Relaxed structures from a DFT study of Cu(cyclo[CCHCHCHCH])(P(CH3)3) adsorbed on Al/Cu-terminated η2-CuAl(001) (axes b < c < a)

They can include metastable forms and reference structures, such as a clean host or a free molecule. Learned potentials proposed many of the starting structures, and made any amorphous part.

A slab (Al72C8Cu67H13P), relaxed in rev-vdW-DF2 with the first 96 atoms held:
161
Lattice="12.7364 0 0 -3.9308 11.6078 0 0 0 30" pbc="T T F"
Al 2.988 1.012 6
Al 9.356 1.012 6
Cu 0.957 2.48 6.026
Cu 7.325 2.48 6.026
Al 1.677 4.881 6
Al 8.045 4.881 6
Cu -0.354 6.35 6.026
Cu 6.015 6.35 6.026
Al 0.367 8.75 6
Al 6.735 8.75 6
Cu -1.664 10.219 6.026
Cu 4.704 10.219 6.026
Al 0.236 0.08 6.053
Al 6.604 0.08 6.053
Al -1.074 3.949 6.053
Al 5.294 3.949 6.053
Al -2.385 7.819 6.053
Al 3.984 7.819 6.053
Cu 3.058 3.192 7.314
Cu 9.426 3.192 7.314
Cu 1.748 7.061 7.314
Cu 8.116 7.061 7.314
Cu 0.438 10.931 7.314
Cu 6.806 10.931 7.314
Cu 5.284 1.789 7.399
Cu 11.652 1.789 7.399
Cu 3.973 5.659 7.399
Cu 10.341 5.659 7.399
Cu 2.663 9.528 7.399
Cu 9.031 9.528 7.399
Al 0.909 2.464 8.638
Al 7.277 2.464 8.638
Al -0.401 6.334 8.638
Al 5.967 6.334 8.638
Al -1.711 10.203 8.638
Al 4.657 10.203 8.638
Al 3.487 1.181 8.86
Al 9.855 1.181 8.86
Al 2.177 5.05 8.86
Al 8.545 5.05 8.86
Al 0.866 8.919 8.86
Al 7.235 8.919 8.86
Al 4.754 3.767 9.083
Al 11.123 3.767 9.083
Al 3.444 7.636 9.083
Al 9.812 7.636 9.083
Al 2.134 11.505 9.083
Al 8.502 11.505 9.083
Cu 1.69 0.572 10.321
Cu 8.059 0.572 10.321
Cu 0.38 4.442 10.321
Cu 6.748 4.442 10.321
Cu -0.93 8.311 10.321
Cu 5.438 8.311 10.321
Cu 2.605 3.039 10.406
Cu 8.974 3.039 10.406
Cu 1.295 6.908 10.406
Cu 7.663 6.908 10.406
Cu -0.015 10.777 10.406
Cu 6.353 10.777 10.406
Al 3.986 1.35 11.72
Al 10.354 1.35 11.72
Al 0.37 2.282 11.668
Al 6.738 2.282 11.668
Cu 4.707 3.75 11.694
Cu 11.075 3.75 11.694
Al 2.676 5.219 11.72
Al 9.044 5.219 11.72
Al -0.941 6.151 11.668
Al 5.427 6.151 11.668
Cu 3.397 7.62 11.694
Cu 9.765 7.62 11.694
Al 1.366 9.088 11.72
Al 7.734 9.088 11.72
Al -2.251 10.02 11.668
Al 4.117 10.02 11.668
Cu 2.086 11.489 11.694
Cu 8.455 11.489 11.694
Cu 1.75 0.593 12.982
Cu 8.119 0.593 12.982
Cu 0.44 4.462 12.982
Cu 6.808 4.462 12.982
Cu -0.87 8.331 12.982
Cu 5.498 8.331 12.982
Cu 2.666 3.059 13.067
Cu 9.034 3.059 13.067
Cu 1.355 6.928 13.067
Cu 7.723 6.928 13.067
Cu 0.045 10.798 13.067
Cu 6.413 10.798 13.067
Al 4.659 3.734 14.305
Al 11.028 3.734 14.305
Al 3.349 7.604 14.305
Al 9.717 7.604 14.305
Al 2.039 11.473 14.305
Al 8.407 11.473 14.305
Al 0.857 2.452 14.546
Al -0.465 6.305 14.54
Al 5.902 6.287 14.543
Al -1.777 10.181 14.53
Al 7.257 2.492 14.59
Al 4.64 10.173 14.553
Al 3.43 1.156 14.738
Al 9.848 1.161 14.709
Al 2.121 5.033 14.784
Al 8.473 5.066 14.789
Al 0.803 8.889 14.778
Al 7.192 8.886 14.768
Cu 7.651 0.433 15.995
Cu 5.426 1.839 16.009
Cu 2.808 9.614 16.023
Cu 11.819 1.853 16.074
Cu 4.122 5.748 16.114
Cu 10.496 5.69 16.09
Cu 5 8.156 16.117
Cu 9.2 9.567 16.078
Cu 1.212 0.419 16.164
Cu 6.276 4.24 16.222
Cu -0.085 4.301 16.182
Cu -1.381 8.155 16.169
Al 7.73 11.23 17.139
Cu 9.699 1.098 17.184
Cu 3.318 1.167 17.229
Al 4.024 3.524 17.188
Al 10.297 3.461 17.155
Al 9.049 7.34 17.153
Al 1.346 2.643 17.308
Cu 8.362 4.912 17.316
Cu 2.039 5.05 17.313
Al 0.062 6.515 17.304
Al 6.4 6.456 17.301
Al 2.753 7.482 17.306
Cu 7.09 8.848 17.282
Cu 0.72 8.921 17.312
Al -1.229 10.387 17.256
Al 5.05 10.331 17.371
Al 1.476 11.383 17.36
Al 7.504 2.432 17.575
Cu 2.852 9.795 18.602
C 6.218 0.15 19.229
C 7.117 1.318 19.418
H 8.201 1.154 19.506
C 5.065 0.471 19.976
H 0.232 11.464 20.018
H 5.443 7.5 20.115
H 3.957 6.515 20.174
C 6.453 2.239 20.315
P 3.489 8.881 20.523
C 5.195 1.743 20.61
C 4.491 7.352 20.648
H 6.884 3.172 20.682
H 1.432 7.715 21.064
H 5.393 10.281 21.069
H 4.43 2.235 21.21
C 2.025 8.5 21.556
H 1.405 9.403 21.638
C 4.432 10.063 21.558
H 3.862 10.999 21.635
H 4.698 7.104 21.701
H 2.323 8.163 22.561
H 4.617 9.652 22.562

A slab (Al72C8Cu67H13P), relaxed in rev-vdW-DF2 with the first 96 atoms held:
161
Lattice="12.7364 0 0 -3.9308 11.6078 0 0 0 30" pbc="T T F"
Al 2.988 1.012 6
Al 9.356 1.012 6
Cu 0.957 2.48 6.026
Cu 7.325 2.48 6.026
Al 1.677 4.881 6
Al 8.045 4.881 6
Cu -0.354 6.35 6.026
Cu 6.015 6.35 6.026
Al 0.367 8.75 6
Al 6.735 8.75 6
Cu -1.664 10.219 6.026
Cu 4.704 10.219 6.026
Al 0.236 0.08 6.053
Al 6.604 0.08 6.053
Al -1.074 3.949 6.053
Al 5.294 3.949 6.053
Al -2.385 7.819 6.053
Al 3.984 7.819 6.053
Cu 3.058 3.192 7.314
Cu 9.426 3.192 7.314
Cu 1.748 7.061 7.314
Cu 8.116 7.061 7.314
Cu 0.438 10.931 7.314
Cu 6.806 10.931 7.314
Cu 5.284 1.789 7.399
Cu 11.652 1.789 7.399
Cu 3.973 5.659 7.399
Cu 10.341 5.659 7.399
Cu 2.663 9.528 7.399
Cu 9.031 9.528 7.399
Al 0.909 2.464 8.638
Al 7.277 2.464 8.638
Al -0.401 6.334 8.638
Al 5.967 6.334 8.638
Al -1.711 10.203 8.638
Al 4.657 10.203 8.638
Al 3.487 1.181 8.86
Al 9.855 1.181 8.86
Al 2.177 5.05 8.86
Al 8.545 5.05 8.86
Al 0.866 8.919 8.86
Al 7.235 8.919 8.86
Al 4.754 3.767 9.083
Al 11.123 3.767 9.083
Al 3.444 7.636 9.083
Al 9.812 7.636 9.083
Al 2.134 11.505 9.083
Al 8.502 11.505 9.083
Cu 1.69 0.572 10.321
Cu 8.059 0.572 10.321
Cu 0.38 4.442 10.321
Cu 6.748 4.442 10.321
Cu -0.93 8.311 10.321
Cu 5.438 8.311 10.321
Cu 2.605 3.039 10.406
Cu 8.974 3.039 10.406
Cu 1.295 6.908 10.406
Cu 7.663 6.908 10.406
Cu -0.015 10.777 10.406
Cu 6.353 10.777 10.406
Al 3.986 1.35 11.72
Al 10.354 1.35 11.72
Al 0.37 2.282 11.668
Al 6.738 2.282 11.668
Cu 4.707 3.75 11.694
Cu 11.075 3.75 11.694
Al 2.676 5.219 11.72
Al 9.044 5.219 11.72
Al -0.941 6.151 11.668
Al 5.427 6.151 11.668
Cu 3.397 7.62 11.694
Cu 9.765 7.62 11.694
Al 1.366 9.088 11.72
Al 7.734 9.088 11.72
Al -2.251 10.02 11.668
Al 4.117 10.02 11.668
Cu 2.086 11.489 11.694
Cu 8.455 11.489 11.694
Cu 1.75 0.593 12.982
Cu 8.119 0.593 12.982
Cu 0.44 4.462 12.982
Cu 6.808 4.462 12.982
Cu -0.87 8.331 12.982
Cu 5.498 8.331 12.982
Cu 2.666 3.059 13.067
Cu 9.034 3.059 13.067
Cu 1.355 6.928 13.067
Cu 7.723 6.928 13.067
Cu 0.045 10.798 13.067
Cu 6.413 10.798 13.067
Al 4.659 3.734 14.305
Al 11.028 3.734 14.305
Al 3.349 7.604 14.305
Al 9.717 7.604 14.305
Al 2.039 11.473 14.305
Al 8.407 11.473 14.305
Al 0.841 2.433 14.536
Al -0.46 6.317 14.533
Al -1.765 10.182 14.547
Al 4.577 10.196 14.543
Al 7.279 2.429 14.591
Al 5.936 6.347 14.553
Al 3.424 1.165 14.737
Al 8.529 5.062 14.709
Al 9.807 1.123 14.79
Al 2.109 5.029 14.78
Al 0.815 8.901 14.782
Al 7.179 8.92 14.768
Cu 5.425 1.835 16.008
Cu 6.343 4.303 15.993
Cu 4.141 5.676 16.022
Cu 11.791 1.861 16.091
Cu 10.519 5.714 16.075
Cu 4.995 8.163 16.12
Cu 2.838 9.548 16.116
Cu 9.189 9.585 16.076
Cu 1.207 0.401 16.177
Cu 7.562 0.443 16.221
Cu -0.071 4.279 16.168
Cu -1.375 8.145 16.172
Al 9.035 7.378 17.139
Al 7.709 11.27 17.148
Cu 3.342 1.09 17.226
Al 10.29 3.509 17.16
Cu 8.375 5.015 17.185
Al 1.409 11.254 17.19
Cu 9.625 1.181 17.317
Al 1.399 2.609 17.263
Cu 2.06 4.956 17.314
Al 0.08 6.466 17.296
Al 2.799 7.332 17.304
Cu 0.759 8.835 17.312
Cu 7.076 8.879 17.282
Al -1.253 10.326 17.306
Al 5.079 10.367 17.302
Al 4.158 3.462 17.359
Al 6.355 6.463 17.37
Al 7.438 2.625 17.573
Cu 4.282 5.556 18.601
C 5.031 3.655 19.23
C 6.455 3.272 19.416
H 7.216 4.06 19.507
H 3.219 2.636 20.014
C 4.309 2.696 19.972
H 4.882 8.97 20.111
H 3.107 8.806 20.181
C 6.487 2.133 20.308
P 4.229 6.67 20.522
C 5.186 1.762 20.601
C 4.051 8.489 20.649
H 7.396 1.653 20.673
H 6.595 6.777 21.043
H 1.901 6.285 21.088
H 4.877 0.903 21.197
C 5.716 6.343 21.541
H 5.861 5.256 21.617
C 2.86 6.047 21.57
H 2.946 4.955 21.651
H 4.063 8.811 21.702
H 5.612 6.778 22.546
H 2.891 6.496 22.574

A slab (Al72C8Cu67H13P), relaxed in rev-vdW-DF2 with the first 96 atoms held:
161
Lattice="12.7364 0 0 -3.9308 11.6078 0 0 0 30" pbc="T T F"
Al 2.988 1.012 6
Al 9.356 1.012 6
Cu 0.957 2.48 6.026
Cu 7.325 2.48 6.026
Al 1.677 4.881 6
Al 8.045 4.881 6
Cu -0.354 6.35 6.026
Cu 6.015 6.35 6.026
Al 0.367 8.75 6
Al 6.735 8.75 6
Cu -1.664 10.219 6.026
Cu 4.704 10.219 6.026
Al 0.236 0.08 6.053
Al 6.604 0.08 6.053
Al -1.074 3.949 6.053
Al 5.294 3.949 6.053
Al -2.385 7.819 6.053
Al 3.984 7.819 6.053
Cu 3.058 3.192 7.314
Cu 9.426 3.192 7.314
Cu 1.748 7.061 7.314
Cu 8.116 7.061 7.314
Cu 0.438 10.931 7.314
Cu 6.806 10.931 7.314
Cu 5.284 1.789 7.399
Cu 11.652 1.789 7.399
Cu 3.973 5.659 7.399
Cu 10.341 5.659 7.399
Cu 2.663 9.528 7.399
Cu 9.031 9.528 7.399
Al 0.909 2.464 8.638
Al 7.277 2.464 8.638
Al -0.401 6.334 8.638
Al 5.967 6.334 8.638
Al -1.711 10.203 8.638
Al 4.657 10.203 8.638
Al 3.487 1.181 8.86
Al 9.855 1.181 8.86
Al 2.177 5.05 8.86
Al 8.545 5.05 8.86
Al 0.866 8.919 8.86
Al 7.235 8.919 8.86
Al 4.754 3.767 9.083
Al 11.123 3.767 9.083
Al 3.444 7.636 9.083
Al 9.812 7.636 9.083
Al 2.134 11.505 9.083
Al 8.502 11.505 9.083
Cu 1.69 0.572 10.321
Cu 8.059 0.572 10.321
Cu 0.38 4.442 10.321
Cu 6.748 4.442 10.321
Cu -0.93 8.311 10.321
Cu 5.438 8.311 10.321
Cu 2.605 3.039 10.406
Cu 8.974 3.039 10.406
Cu 1.295 6.908 10.406
Cu 7.663 6.908 10.406
Cu -0.015 10.777 10.406
Cu 6.353 10.777 10.406
Al 3.986 1.35 11.72
Al 10.354 1.35 11.72
Al 0.37 2.282 11.668
Al 6.738 2.282 11.668
Cu 4.707 3.75 11.694
Cu 11.075 3.75 11.694
Al 2.676 5.219 11.72
Al 9.044 5.219 11.72
Al -0.941 6.151 11.668
Al 5.427 6.151 11.668
Cu 3.397 7.62 11.694
Cu 9.765 7.62 11.694
Al 1.366 9.088 11.72
Al 7.734 9.088 11.72
Al -2.251 10.02 11.668
Al 4.117 10.02 11.668
Cu 2.086 11.489 11.694
Cu 8.455 11.489 11.694
Cu 1.75 0.593 12.982
Cu 8.119 0.593 12.982
Cu 0.44 4.462 12.982
Cu 6.808 4.462 12.982
Cu -0.87 8.331 12.982
Cu 5.498 8.331 12.982
Cu 2.666 3.059 13.067
Cu 9.034 3.059 13.067
Cu 1.355 6.928 13.067
Cu 7.723 6.928 13.067
Cu 0.045 10.798 13.067
Cu 6.413 10.798 13.067
Al 4.659 3.734 14.305
Al 11.028 3.734 14.305
Al 3.349 7.604 14.305
Al 9.717 7.604 14.305
Al 2.039 11.473 14.305
Al 8.407 11.473 14.305
Al 7.228 2.447 14.544
Al 5.904 6.32 14.544
Al 4.603 10.184 14.547
Al 0.866 2.481 14.583
Al -0.461 6.3 14.551
Al -1.734 10.152 14.55
Al 3.484 1.16 14.697
Al 8.48 5.034 14.747
Al 9.795 1.169 14.787
Al 2.096 5.048 14.793
Al 0.808 8.883 14.788
Al 7.18 8.896 14.758
Cu 1.301 0.407 16.002
Cu 10.474 5.732 16.037
Cu 9.185 9.593 16.04
Cu 5.469 1.833 16.073
Cu 11.812 1.826 16.087
Cu 4.116 5.711 16.074
Cu 2.821 9.57 16.074
Cu 7.621 0.407 16.178
Cu 6.257 4.289 16.157
Cu -1.401 8.159 16.2
Cu 4.97 8.171 16.174
Cu -0.106 4.242 16.259
Al 3.964 3.48 17.123
Al 10.28 3.565 17.137
Al 9.046 7.4 17.138
Cu 3.376 1.077 17.174
Cu 8.333 5.033 17.247
Al 2.669 7.362 17.158
Al 1.383 11.218 17.155
Cu 9.757 1.143 17.316
Al 7.704 2.612 17.307
Cu 2.009 4.945 17.314
Al 0.021 6.462 17.323
Al 6.367 6.506 17.316
Cu 0.691 8.864 17.317
Cu 7.105 8.898 17.265
Al 5.198 10.394 17.284
Al -1.373 10.344 17.427
Al 8.007 11.297 17.441
Al 1.347 2.457 17.455
Cu -0.728 2.814 18.61
C 0.559 1.464 19.337
C 0.001 0.093 19.354
H 7.784 11.559 19.744
C 1.876 1.338 19.818
H 2.593 2.155 19.923
H 9.211 5.165 19.923
C -2.892 10.817 19.863
H -2.041 6.141 20.011
H -3.031 9.763 20.107
C -1.76 11.577 20.126
P 11.164 3.792 20.421
C 10.147 5.312 20.485
H -0.811 11.204 20.513
H 9.264 2.337 20.804
H 0.428 4.988 21.088
C 10.165 2.594 21.38
H 10.754 1.678 21.532
H 9.915 5.576 21.529
C -0.193 4.208 21.553
H 0.429 3.315 21.698
H 9.873 3.01 22.356
H -0.569 4.569 22.522

A slab (Al72C8Cu67H13P), relaxed in rev-vdW-DF2 with the first 96 atoms held:
161
Lattice="12.7364 0 0 -3.9308 11.6078 0 0 0 30" pbc="T T F"
Al 2.988 1.012 6
Al 9.356 1.012 6
Cu 0.957 2.48 6.026
Cu 7.325 2.48 6.026
Al 1.677 4.881 6
Al 8.045 4.881 6
Cu -0.354 6.35 6.026
Cu 6.015 6.35 6.026
Al 0.367 8.75 6
Al 6.735 8.75 6
Cu -1.664 10.219 6.026
Cu 4.704 10.219 6.026
Al 0.236 0.08 6.053
Al 6.604 0.08 6.053
Al -1.074 3.949 6.053
Al 5.294 3.949 6.053
Al -2.385 7.819 6.053
Al 3.984 7.819 6.053
Cu 3.058 3.192 7.314
Cu 9.426 3.192 7.314
Cu 1.748 7.061 7.314
Cu 8.116 7.061 7.314
Cu 0.438 10.931 7.314
Cu 6.806 10.931 7.314
Cu 5.284 1.789 7.399
Cu 11.652 1.789 7.399
Cu 3.973 5.659 7.399
Cu 10.341 5.659 7.399
Cu 2.663 9.528 7.399
Cu 9.031 9.528 7.399
Al 0.909 2.464 8.638
Al 7.277 2.464 8.638
Al -0.401 6.334 8.638
Al 5.967 6.334 8.638
Al -1.711 10.203 8.638
Al 4.657 10.203 8.638
Al 3.487 1.181 8.86
Al 9.855 1.181 8.86
Al 2.177 5.05 8.86
Al 8.545 5.05 8.86
Al 0.866 8.919 8.86
Al 7.235 8.919 8.86
Al 4.754 3.767 9.083
Al 11.123 3.767 9.083
Al 3.444 7.636 9.083
Al 9.812 7.636 9.083
Al 2.134 11.505 9.083
Al 8.502 11.505 9.083
Cu 1.69 0.572 10.321
Cu 8.059 0.572 10.321
Cu 0.38 4.442 10.321
Cu 6.748 4.442 10.321
Cu -0.93 8.311 10.321
Cu 5.438 8.311 10.321
Cu 2.605 3.039 10.406
Cu 8.974 3.039 10.406
Cu 1.295 6.908 10.406
Cu 7.663 6.908 10.406
Cu -0.015 10.777 10.406
Cu 6.353 10.777 10.406
Al 3.986 1.35 11.72
Al 10.354 1.35 11.72
Al 0.37 2.282 11.668
Al 6.738 2.282 11.668
Cu 4.707 3.75 11.694
Cu 11.075 3.75 11.694
Al 2.676 5.219 11.72
Al 9.044 5.219 11.72
Al -0.941 6.151 11.668
Al 5.427 6.151 11.668
Cu 3.397 7.62 11.694
Cu 9.765 7.62 11.694
Al 1.366 9.088 11.72
Al 7.734 9.088 11.72
Al -2.251 10.02 11.668
Al 4.117 10.02 11.668
Cu 2.086 11.489 11.694
Cu 8.455 11.489 11.694
Cu 1.75 0.593 12.982
Cu 8.119 0.593 12.982
Cu 0.44 4.462 12.982
Cu 6.808 4.462 12.982
Cu -0.87 8.331 12.982
Cu 5.498 8.331 12.982
Cu 2.666 3.059 13.067
Cu 9.034 3.059 13.067
Cu 1.355 6.928 13.067
Cu 7.723 6.928 13.067
Cu 0.045 10.798 13.067
Cu 6.413 10.798 13.067
Al 4.659 3.734 14.305
Al 11.028 3.734 14.305
Al 3.349 7.604 14.305
Al 9.717 7.604 14.305
Al 2.039 11.473 14.305
Al 8.407 11.473 14.305
Al 7.221 2.441 14.538
Al 4.597 10.179 14.544
Al 0.882 2.459 14.559
Al -0.429 6.327 14.583
Al 5.911 6.322 14.552
Al -1.763 10.155 14.554
Al 3.474 1.143 14.725
Al 9.795 1.164 14.729
Al 8.485 5.017 14.77
Al 2.126 5.054 14.776
Al 0.805 8.915 14.782
Al 7.184 8.906 14.793
Cu 11.792 1.829 15.975
Cu 10.487 5.707 16.046
Cu 1.273 0.426 16.056
Cu 5.462 1.835 16.074
Cu -0.049 4.268 16.081
Cu 4.132 5.708 16.086
Cu 2.823 9.562 16.081
Cu 9.182 9.643 16.126
Cu 7.598 0.405 16.166
Cu 6.279 4.292 16.175
Cu -1.397 8.123 16.213
Cu 4.989 8.175 16.191
Al 3.978 3.478 17.147
Al 9.049 7.401 17.127
Cu 3.368 1.088 17.218
Cu 9.723 1.169 17.204
Al 2.667 7.35 17.154
Al 1.383 11.214 17.154
Al 7.741 2.627 17.289
Al 10.444 3.538 17.251
Cu 2.027 4.95 17.32
Cu 8.399 5.01 17.285
Al 6.415 6.515 17.316
Cu 0.699 8.822 17.31
Cu 7.124 8.951 17.328
Al -1.315 10.343 17.343
Al 5.199 10.413 17.273
Al 1.309 2.493 17.43
Al -0.005 6.389 17.43
Al 8 11.438 17.537
Cu -0.12 4.055 18.647
C 0.459 2.091 19.261
C 12.303 0.912 19.41
H 11.213 1.065 19.45
H 9.699 6.134 19.947
C 1.579 1.795 20.066
H 2.473 2.418 20.137
H -1.606 7.176 20.174
C 0.196 0.012 20.348
P -1.075 4.821 20.505
C 10.59 6.305 20.572
C 1.43 0.53 20.707
H 8.565 10.685 20.703
H 9.773 3.318 20.764
H 2.17 0.053 21.349
H 0.85 6.04 21.343
C 10.655 3.562 21.375
H 11.255 2.649 21.499
H 10.274 6.512 21.606
C 0.241 5.207 21.721
H 0.888 4.325 21.833
H 10.328 3.93 22.359
H -0.188 5.477 22.698
